monoclinic Mn3K2Cl8 [C2/m] by r²SCAN+U+rVV10 → electron mass (along c) 2.0 m_e, electron mass (along b) 31 m_e, electron mass (normal to the bc plane) 43 m_e